Calculations on the second saddle point along the reaction path for Ti–O bond rupture by HF in water-solvated Ti(OH)3-OTi(OH)3 (cluster model for TiO2) (1 further explicit water, etchant at 1 mol/L, a path on which the metal first binds the new group; at this point: Ti-O breaks) with ωB97M-V/SMD//B3LYP-D4 yield a Ti–O(leaving group) Wiberg bond index of 0.07, a q_IAO(central Ti) of 1.46 e and an IAO atomic charge on the departing O atom of -0.77 e. Calculations on the aqueous Ti–O cleavage intermediate of Ti(OH)3-OTi(OH)3 (cluster model for TiO2) with F⁻ as the attacking species (2 further explicit waters, etchant at 1 mol/L, a path on which the metal first binds the new group; at this point: with the bond whole and a new group other than water on the metal) with ωB97M-V/SMD//B3LYP-D4 yield a Ti–O(leaving group) Wiberg bond index of 1.11, a q_IAO(central Ti) of 1.52 e, an IAO atomic charge on the departing O atom of -0.79 e and a bond order (Wiberg) of the new Ti–F linkage of 0.70. With ωB97M-V/SMD//B3LYP-D4, we obtain for the first transition state of Ti-O bond breaking in the aqueous etching of TiO2 by H3PO4 (modeled with the Ti(OH)3-OTi(OH)3 cluster) (no further explicit waters, etchant at 1 mol/L, a path on which the metal first binds the new group; at this point: Ti-O forms) a Ti–O(leaving group) Wiberg bond index of 0.92, a q_IAO(central Ti) of 1.52 e, an IAO atomic charge on the departing O atom of -0.75 e and a Wiberg bond index (WBI) for the incipient Ti–O bond of 0.08. Calculations on the fourth intermediate in the aqueous cleavage of the Ti-O bond of TiF3-OSi(OH)3 (a cluster model of a silicate of Ti) by H2O2 (keeping its O-O bond) (3 further explicit waters, etchant at 1 mol/L, a path on which the metal first binds the new group; at this point: with the bond whole and a new group other than water on the metal) with ωB97M-V/SMD//B3LYP-D4 yield a Ti–O(leaving group) Wiberg bond index of 0.16, a q_IAO(central Ti) of 1.52 e and an IAO atomic charge on the departing O atom of -0.86 e. Calculations on the fourth transition state in the aqueous cleavage of the Ti-O bond of Ti(OH)F2-OTi(OH)3 (a cluster model of TiO2) by H3PO4 (3 further explicit waters, etchant at 1 mol/L, a path on which the metal first binds the new group; at this point: Ti-O breaks) with ωB97M-V/SMD//B3LYP-D4 yield a Ti–O(leaving group) Wiberg bond index of 0.05, a q_IAO(central Ti) of 1.58 e and an IAO atomic charge on the departing O atom of -0.77 e.